r2SCAN+rVV10 predicts that Ba3Te2 [R-3m] has an average imaginary part of the interband relative permittivity (800–2500 nm) of 4.0.

r2SCAN gives orthorhombic Ru3Tm2Ge5 [Ibam, orthorhombic] an ω_p of 1.50 eV, an rms Fermi velocity ⟨v_F²⟩^(1/2) of 3.43 ×10⁵ m/s, a figure of merit ρ_0λ of 81.0 ×10⁻¹⁶ Ω m², a lowest plasma frequency ω_p of 0.78 eV, a maximum plasma frequency of 1.99 eV and a ρλ along the most favorable axis of 49.4 ×10⁻¹⁶ Ω m².

r2SCAN gives cubic RuMnCrSi [F-43m, cubic] a R at λ = 450 nm of 46 %, a R at λ = 550 nm of 48 %, a R at λ = 633 nm of 49 % and a R at λ = 650 nm of 48 %.

r2SCAN+rVV10 predicts that triclinic Bi2LiCl7 [P-1, triclinic] has an electron effective mass of 0.95 m₀.

r2SCAN+U+rVV10 gives trigonal RuTiCl6 [P31m, trigonal] a m_h* (ab plane) of 12 m₀ and a m*_h,∥c of 23 m₀.

r2SCAN gives tetragonal Pd8As [I4/mmm, tetragonal] (remark: elastically unstable) a mass per unit volume of 11.4 g/cm^3.

r2SCAN gives orthorhombic Cu3BiS4 [Pmn21, orthorhombic] a K_0 of 74 GPa.

r2SCAN predicts that monoclinic Au6NbHf [C2/m, monoclinic] has a color coordinate L* of 75, a CIELAB a* of 0.00, a b* of 5 and a colour coordinate C* (CIELAB) of 5.